h-BN in P63/mmc, B on N's site, at the measured lattice, charge +1, spin 1/2, about C1 symmetry, nucleus: B with 2 N at 1.44 to 1.45 Å and 1 B at 1.69 Å, 1.69 Å from the atom with the most spin
functional: r2SCAN on HSE06 geometries
remark: the state is in doubt; in a test radical the isotropic part was over 25% off the all-electron value
isotropic hyperfine parameter a for ¹¹B: -9.57 MHz
b(¹¹B) (A∥ = a + 2b): 2.54 MHz

C in Fd-3m, B on C's site next to interstitial C, charge 0, spin 1/2, about Cs symmetry, nucleus: B with 5 C at 1.54 to 1.89 Å, part of the defect, 1.54 Å from the atom with the most spin
functional: r2SCAN on HSE06 geometries
remark: in a test radical the isotropic part was over 25% off the all-electron value
isotropic hyperfine parameter a for ¹¹B: -19.9 MHz
b(¹¹B) (A∥ = a + 2b): 1.97 MHz

wurtzite AlN, calcium substitutional on aluminum adjacent to a boron substitutional on aluminum, charge +1, spin 1, about C1 symmetry, nucleus: B with 3 N at 1.45 to 1.54 Å, part of the defect, 2.82 Å from the atom with the most spin
functional: HSE06
remark: in a test radical the isotropic part was over 25% off the all-electron value
isotropic hyperfine parameter a for ¹¹B: 0.36 MHz
b(¹¹B) (A∥ = a + 2b): 0.35 MHz

MgO in Fm-3m, B on Mg's site next to Sc on Mg's site, charge +1, spin 1/2, about Cs symmetry, nucleus: B with 3 O at 1.53 to 1.54 Å and 3 Mg at 2.53 Å, part of the defect and with the most spin
functional: HSE06
remark: in a test radical the isotropic part was over 25% off the all-electron value
isotropic hyperfine parameter a for ¹¹B: 641 MHz
b(¹¹B) (A∥ = a + 2b): 37.9 MHz

beta-Si3N4 in P63/m, B on Si's site next to Ti on Si's site, charge 0, spin 1/2, about Cs symmetry, nucleus: B with 4 N at 1.57 to 1.63 Å, part of the defect, 1.63 Å from the atom with the most spin
functional: r2SCAN on HSE06 geometries
remark: in a test radical the isotropic part was over 25% off the all-electron value
isotropic hyperfine parameter a for ¹¹B: -18.1 MHz
b(¹¹B) (A∥ = a + 2b): 1.67 MHz

4H-SiC, sulfur substitutional on carbon adjacent to a boron substitutional on carbon, 4H polytype, charge 0, spin 1/2, on the hexagonal site of C and the quasi-cubic site of C, about C1 symmetry, nucleus: B with 4 Si at 1.87 to 1.92 Å, part of the defect, 4.82 Å from the atom with the most spin
functional: DD-PBE0 on HSE06 geometries
remark: probably depends on the cell's size
isotropic hyperfine parameter a for ¹¹B: 0.04 MHz
b(¹¹B) (A∥ = a + 2b): 0.09 MHz
nuclear quadrupole coupling constant of ¹¹B: -0.19 MHz
net spin within the atom's Voronoi cell: 0.000 electrons